DFT results

## ordered Ta₀.₅Nb₀.₅P (space group Imm2, #44)
PBE results
energy of formation: -1.00 eV per atom